Calculations on trigonal Rb3Pb2CoF9 (space group P-3m1) with r²SCAN+U yield an energy separation to the next valence band of the same spin of 0.00 eV.
With r²SCAN, we obtain for monoclinic NpTi2O6 (space group C2/m) an energy separation to the next valence band of the same spin of 0.02 eV.
Calculations on triclinic Zn3Cr4(PO4)6 (space group P-1) with r²SCAN+U yield an energy separation to the next valence band of the same spin of 0.02 eV.
Calculations on Cu2NiSnSe4 (space group P1) with r²SCAN yield an energy separation to the next valence band of the same spin of 0.03 eV.
Calculations on hexagonal Ba3MnTi2O9 (space group P6_3mc) with r²SCAN+U yield an energy separation to the next valence band of the same spin of 0.00 eV.
With r²SCAN, we obtain for tetragonal Ac2CuO4 (space group I4/mmm) an energy separation to the next valence band of the same spin of 0.21 eV.
With r²SCAN+rVV10, we obtain for triclinic AgH2Cl4 (space group P-1) an energy separation to the next valence band of the same spin of 0.03 eV.
With r²SCAN, we obtain for triclinic CsIrHF6 (space group P1) an energy separation to the next valence band of the same spin of 0.17 eV and an absolute energy difference between the majority- and minority-spin VBMs of 0.25 eV.
Calculations on trigonal MgPaUO6 (space group P-31c) with r²SCAN yield an energy separation to the next valence band of the same spin of 0.00 eV and an absolute energy difference between the majority- and minority-spin VBMs of 1.53 eV.
Calculations on trigonal HgNi2F6 (space group P-31m) with r²SCAN+U yield an energy separation to the next valence band of the same spin of 0.03 eV.
With r²SCAN+rVV10, we obtain for triclinic C16H12MnN2O4 (space group P-1) an energy separation to the next valence band of the same spin of 0.10 eV.
Calculations on Li3OsO4 (space group P2/c) with r²SCAN yield an energy separation to the next valence band of the same spin of 0.00 eV.